crystal	system	theory	remark	stable charge with the Fermi level at the VBM of amorphous InGaZnO4 [e]	stable charge with the Fermi level at the CBM of amorphous InGaZnO4 [e]
N_O with an additional F near the a-SiO2/a-InGaZnO4 interface, model 2	a-InGaZnO4 side of interface 1, d = 3.5 Å	TASK	one site in one model; shallow levels aren't counted; includes a wider rearrangement of the stack	4	-2
interstitial O near the a-Al2O3/a-InGaZnO4 interface	2.3 Å into the amorphous Al2O3 from interface 1, bonded to 1 Al + 1 In + 1 O at charge +1, bonded to 2 Al + 1 In at charge -2	DFT-HSE06	one site in one model; shallow levels aren't counted; includes a wider rearrangement of the stack	1	-2